Task: estimate the optB88-vdW//r2SCAN+rVV10 result for the reaction CCTBA → Co2(CO)5(C6H10)* + CO* (CCTBA = dicobalt hexacarbonyl tert-butylacetylene) at a full inhibitor layer of aniline (bound by aniline → C6H6N* + ½ H2; 5.4 per nm²), less one molecule per cell, on pristine Cu(111) (simulation cell cross-section 1.48 nm²) (remark: not checked against measurements; a higher saddle may lie on the way; a surface atom is drawn up, over an unknown barrier; an unconfirmed saddle).
Answer: TS energy relative to separated reactants 1.90 eV and activation barrier from the adsorbed state 2.96 eV

Q: What does r2SCAN+rVV10 give for the reaction Mo(cht)(CO)3 → C10H7MoO3* + H* (by C-H scission; Mo(cht)(CO)3 = tricarbonyl(cycloheptatriene)molybdenum) at a full inhibitor layer of pyridine (bound by pyridine → C5H4N* + ½ H2; 4.7 per nm²) on pristine W(110) (simulation cell cross-section 1.48 nm²) (remark: the inhibitors move aside, over an unknown barrier; the reference layer relaxed to a lower form)?
A: The net Bader charge of the reacting C atom at the TS is -0.19 e and the net Bader charge of the reacting H atom at the TS is -0.22 e.

Task: estimate the transition-state theory on rev-vdW-DF2//r2SCAN+rVV10 result for the reaction MoCl5 → MoCl4* + Cl* at a full inhibitor layer of aniline (bound by aniline → C6H6N* + ½ H2; 3.3 per nm²), less one molecule per cell, on bare Ru(10-10) (0.92 nm² cell, gas at 10 Pa) (remark: not checked against measurements; its electronic state is in doubt; r2SCAN+rVV10's magnetism here may be an artefact; the inhibitors move aside, over an unknown barrier; with estimated vibrations).
Answer: log10 of the gross forward rate per site in s⁻¹ at 400 °C, not corrected for the reverse reaction 4.1

Task: estimate the transition-state theory on HSE06-D3(BJ)//r2SCAN+rVV10 result for Mo(CO)6 adsorbed on a full inhibitor layer of octylphosphonic acid (bound by OctPO3H2 + NH2* → PC8H18O3* + NH3; 4.3 per nm²) on amorphous Si3N4 with 4.3 NH2 and 4.3 NH per nm² (1.16 nm² cell) (remark: not checked against measurements; one patch of a glass that a learned potential made; the slab has a lower form; with estimated vibrations).
Answer: Arrhenius parameter E$_a$ of molecular desorption at 250 °C 0.41 eV, log10(k$_{des}$/s⁻¹) for molecular desorption at 150 °C 11.6 and log10(k$_{des}$/s⁻¹) for molecular desorption at 250 °C 12.5

Q: What does transition-state theory on r2SCAN+rVV10 give for the reaction Ru(tmm)(CO)3 → Ru(tmm)(CO)2* + CO* (Ru(tmm)(CO)3 = tricarbonyl(trimethylenemethane)ruthenium) at a full inhibitor layer of butanoic acid (bound by nPrCOOH → C4H7O2* + ½ H2; 5.6 per nm²), less one molecule per cell, on bare TiN(100) (1.78 nm² cell, gas at 10 Pa) (remark: not checked against measurements; a higher saddle may lie on the way; from a constrained structure, not a true saddle; with estimated vibrations)?
A: The log10 of the probability of reaction per gas-surface collision at 250 °C is -26.3.

Task: estimate the optB88-vdW//r2SCAN+rVV10 result for the reaction [C6H5N]H* + HfCl4 → [C6H5N]HfCl3* + HCl at a full inhibitor layer of aniline (bound by aniline + NH2* → C6H6N* + NH3; 3.8 per nm²), less one molecule per cell, on amino-functionalized HfO$_2$(001) (monoclinic phase, μ-NH$_2$ coverage 3.8/nm², μ-OH coverage 3.8/nm²) (simulation cell cross-section 1.06 nm²) (remark: not checked against measurements; from a constrained structure, not a true saddle; the slab has a lower form; the true top may be higher).
Answer: TS energy relative to separated reactants -0.51 eV and activation barrier from the adsorbed state 1.29 eV

Q: What does rev-vdW-DF2//r2SCAN+rVV10 give for the reaction O-[C3H9Si]* + LaCp3 → O-La(C5H5)2* + [C3H9Si]C5H5 (LaCp3 = tris(cyclopentadienyl)lanthanum) at a full inhibitor layer of (dimethylamino)trimethylsilane (bound by SiMe3(NMe2) + H* → SiC3H9* + C2H7N; 2.8 per nm²), less one molecule per cell, on amorphous SiO2 with 4.1 OH per nm² (1.45 nm² cell) (remark: not checked against measurements; one patch of a glass that a learned potential made; the slab has a lower form)?
A: The TS energy relative to separated reactants is 2.26 eV, the activation barrier from the adsorbed state is 3.09 eV, the ΔE, separated reactants → adsorbed products is 0.88 eV and the overall reaction energy, separated reactants to separated products is 0.58 eV.

Task: estimate the optB88-vdW//r2SCAN+rVV10 result for H2 adsorbed on MoF$_6$-reacted amorphous MoO$_3$ (4.1 OH/nm², molybdenum native-oxide model), i.e. after O-H* + MoF$_6$ → O-MoF$_5$* + HF (simulation cell cross-section 1.46 nm²) (remark: not checked against measurements; one patch of a glass that a learned potential made; the precursor's own reaction is doubtful).
Answer: E$_{ads}$ of the molecule (negative = bound) -0.11 eV